Computed values

As1 F2 H8 P1 [Cm] by PBE+D3(BJ) => density 0.874 g/cm^3, mean nearest-neighbor separation 1.305 angstrom, unit-cell edge length a 21.75 angstrom, unit-cell edge length b 5.846 angstrom, c lattice constant 10.32 angstrom, angle between the a and c axes of the conventional cell 118.3 deg
molybdic oxide [P6/mmm] by DFT-PBE => density 3.929 g/cm^3, mean nearest-neighbor separation 1.910 angstrom, unit-cell edge length a 7.431 angstrom, c lattice constant 3.817 angstrom, average distance from Mo to its 6 nearest neighbors 1.910 angstrom [measured: MoO3 (orthorhombic, Pnma): density = 4.71 g/cm³]
Al2B4P5N [C222] by DFT-r2SCAN => density 2.830 g/cm^3, mean nearest-neighbor separation 1.928 angstrom, unit-cell edge length a 4.612 angstrom, unit-cell edge length b 14.63 angstrom, c lattice constant 4.627 angstrom, average distance from N to its 2 nearest neighbors 1.718 angstrom
Hf9 In10 Ta3 [C2/m] by DFT-PBE => density 11.31 g/cm^3, mean nearest-neighbor separation 2.957 angstrom, unit-cell edge length a 16.86 angstrom, unit-cell edge length b 9.742 angstrom, c lattice constant 5.895 angstrom, angle between the a and c axes of the conventional cell 90.37 deg
Cd4STe3 [Pmm2] by DFT (LDA) => density 5.864 g/cm^3, mean nearest-neighbor separation 2.645 angstrom, unit-cell edge length a 4.431 angstrom, unit-cell edge length b 8.886 angstrom, c lattice constant 6.218 angstrom, average distance from Te to its 4 nearest neighbors 2.770 angstrom
B1 Ni1 Pb2 Ti5 [Amm2] by DFT-PBEsol => density 8.171 g/cm^3, mean nearest-neighbor separation 2.450 angstrom, unit-cell edge length a 3.435 angstrom, unit-cell edge length b 12.03 angstrom, c lattice constant 7.112 angstrom, average distance from Pb to its 9 nearest neighbors 2.860 angstrom
Co4AlGa3 [Im-3m] by DFT-PBE => density 8.256 g/cm^3, mean nearest-neighbor separation 2.489 angstrom, unit-cell edge length a 5.747 angstrom, average distance from Ga to its 8 nearest neighbors 2.489 angstrom, average distance from Al to its 8 nearest neighbors 2.489 angstrom
C4 Li3 Na1 [Pmm2] by DFT-PBE => density 1.413 g/cm^3, mean nearest-neighbor separation 1.783 angstrom, unit-cell edge length a 3.813 angstrom, unit-cell edge length b 4.979 angstrom, c lattice constant 5.684 angstrom, average distance from Li to its 7 nearest neighbors 2.455 angstrom
Ag1 Au4 Sr1 [Cmmm] by DFT-PBE => density 12.40 g/cm^3, mean nearest-neighbor separation 2.922 angstrom, unit-cell edge length a 5.692 angstrom, unit-cell edge length b 9.903 angstrom, c lattice constant 4.671 angstrom, average distance from Ag to its 6 nearest neighbors 2.853 angstrom
CoNi2PdSi8 [Pmm2] by DFT-r2SCAN => density 5.211 g/cm^3, mean nearest-neighbor separation 2.324 angstrom, unit-cell edge length a 3.834 angstrom, unit-cell edge length b 5.486 angstrom, c lattice constant 7.688 angstrom, average distance from Ni to its 8 nearest neighbors 2.339 angstrom
TlIn3S4 [I-42m] by DFT-r2SCAN => density 5.427 g/cm^3, mean nearest-neighbor separation 2.713 angstrom, unit-cell edge length a 7.852 angstrom, c lattice constant 6.720 angstrom, average distance from Tl to its 4 nearest neighbors 2.576 angstrom, average distance from In to its 4 nearest neighbors 3.052 angstrom
Al3 As2 In2 P3 [Cm] by DFT-PBEsol => density 3.957 g/cm^3, mean nearest-neighbor separation 2.420 angstrom, unit-cell edge length a 21.00 angstrom, unit-cell edge length b 4.032 angstrom, c lattice constant 5.697 angstrom, angle between the a and c axes of the conventional cell 105.7 deg
Al3In5Ga2As10 [Pm] by DFT-r2SCAN => density 5.023 g/cm^3, mean nearest-neighbor separation 2.506 angstrom, unit-cell edge length a 7.205 angstrom, unit-cell edge length b 4.169 angstrom, c lattice constant 17.16 angstrom, angle between the a and c axes of the conventional cell 98.03 deg
Hf2CN [P4/mmm] by DFT-PBE => density 13.09 g/cm^3, mean nearest-neighbor separation 2.294 angstrom, average distance from C to its 6 nearest neighbors 2.299 angstrom, average distance from N to its 6 nearest neighbors 2.299 angstrom
Al1 Ga1 P2 [Cm] by DFT-PBEsol => density 3.246 g/cm^3, mean nearest-neighbor separation 2.359 angstrom, unit-cell edge length a 16.79 angstrom, unit-cell edge length b 3.860 angstrom, c lattice constant 7.720 angstrom, angle between the a and c axes of the conventional cell 103.3 deg
Ge1 Mg1 O2 [P21/m] by DFT-PBE => density 3.799 g/cm^3, mean nearest-neighbor separation 1.943 angstrom, unit-cell edge length a 4.780 angstrom, unit-cell edge length b 3.192 angstrom, c lattice constant 7.463 angstrom, angle between the a and c axes of the conventional cell 98.22 deg